Calculated properties

## diamond cubic Si [Fd-3m], interstitial Pt, net spin 1 μB at charge +1 and 0 μB at charge 0
DD-r²SCAN results
remark: such values missed their lab check
effective phonon energy ħΩ in charge state +1, along the +1/0 configuration coordinate: 24 meV
E$_{rel}$ (q = 0, from the q = +1 geometry): 0.09 eV
S (q = 0, from the q = +1 geometry): 3.7
effective phonon energy ħΩ in charge state 0, along the +1/0 configuration coordinate: 25 meV
emission bandwidth at 0 K for electron capture by a center of charge +1: 0.12 eV

## corundum (aluminium oxide), point defect C$_{\mathrm{Al}}$, net spin 2 μB at charge +3 and 1 μB at charge +2
DFT-HSE06 results
remark: such values missed their lab check
effective phonon energy ħΩ in charge state +3, along the +3/+2 configuration coordinate: 55 meV
E$_{rel}$ (q = +2, from the q = +3 geometry): 1.28 eV
S (q = +2, from the q = +3 geometry): 18
effective phonon energy ħΩ in charge state +2, along the +3/+2 configuration coordinate: 61 meV
emission bandwidth at 0 K for electron capture by a center of charge +3: 0.62 eV